Simulation summary

According to RPBE ΔSCF on r2SCAN+rVV10 geometries, a surface Rh atom (bonded to 9 Rh, and to Cl of the adsorbate; level with the adsorbate-free surface's top heavy atom; one of 4 alike) beside the adsorbed product of the step WCl5 → WCl4* + Cl* on pristine Rh(111) (adsorbed at a surface density of 1.01 × 10¹⁴ per cm²) (remark: its lab check passed, but had no case like this; the product may have lower forms) has a binding energy of the Rh 3d5/2 photoemission line (zero at the Fermi level, calibrated using one measured line) of 306.89 eV and a Rh 3d5/2 core-level shift with respect to the substrate line of -0.33 eV.